Simulation summary

According to GGA-PBEsol, tetragonal MnS [P4₂/mnm] (under 7.5 GPa pressure) has a lattice constant a of 6.532 Å, a lattice parameter c of 3.165 Å, a ρ of 4.279 g/cm³, an avg. NN distance rNN of 2.202 Å, a d_min(Mn–first shell) of 2.202 Å and a largest Mn–ligand distance in the first coordination shell of 2.210 Å. As measured, MnS (cubic) at ambient pressure has a density of 3.99 g/cm³ (298 K).
According to r²SCAN, ThSi2-type YSi₂ [I4₁/amd] has a lattice constant a of 3.977 Å, a lattice parameter c of 14.55 Å, a ρ of 4.186 g/cm³ and an avg. NN distance rNN of 2.582 Å. In the lab, it shows a = 4.04, c = 13.42 Å (alpha-ThSi2 type) and a density of 4.39 g/cm³ (tetragonal, theoretical density).